Computed values

| compound | symmetry | system | method | remark | electron effective mass [m_e] |
|---|---|---|---|---|---|
| InAlN2 | P3m1 | - | optB86b-vdW | - | 0.14 |
| PbMg2SeTe2 | Imm2 | uniaxial ε_[010] = +2%, ε⊥ = 0 | SCAN | - | 0.59 |
| Ba2TiSnO6 | Amm2 | uniaxial [001] strain of -2% | r²SCAN | - | 0.45 |
| lead zirconium oxide | Amm2 | (001) plane strained biaxially by +1.6% | GGA-PBEsol | - | 0.34 |
| LaYGa2O6 | R32 | - | GGA-PBE | - | 0.49 |
| WMoSe4 | P-6m2 | +2% biaxial strain in the (0001) plane | GFN1-xTB (tight binding) | - | 0.95 |
| Sr2ZrSnO6 | P4/mmm | - | r²SCAN | - | 0.33 |
| YSc6InN8 | Cmmm | - | r²SCAN | - | 0.31 |
| W2CrMoO12 | Imm2 | - | GGA-PBEsol | doubtful | 8.89 |
| Cs2ClBr | Fm-3m | - | GGA-PBEsol | - | 0.32 |
| BaMg2P2 | P-3m1 | biaxially strained by +2.25% in the (0001) plane, cell otherwise fixed | optB88-vdW | - | 0.40 |
| yttrium orthotantalate | P-4m2 | - | GGA-PBE | doubtful | 0.68 |
| Al2PAs | R3m | - | r²SCAN | - | 0.32 |
| Ba2HfZrO6 | Fm-3m | +1% biaxial strain in the (001) plane | r²SCAN | - | 0.50 |
| Ba2SnZrO6 | P4/mmm | - | GGA-PBE | - | 0.40 |
| CsLi2Sb | Fm-3m | - | GGA-PBEsol | - | 0.38 |